melt-quenched amorphous Ge₀.₂₁Si₀.₁₂Sb₀.₁₉Te₀.₃₈₄Se₀.₀₉₆ by r2SCAN+D3 (remark: a learned potential made the glass) → formation energy 0.005 eV per atom
amorphous Ge15Se75Te10 by r2SCAN+rVV10 (remark: a learned potential made the glass; its conductivities tend to be high) → 300 K min. thermal conductivity (Cahill-Pohl) 0.23 W/(m·K), κ_min (Cahill-Pohl, high-T limit) 0.24 W/(m·K), vL 2.05 km/s, S-wave velocity 1.09 km/s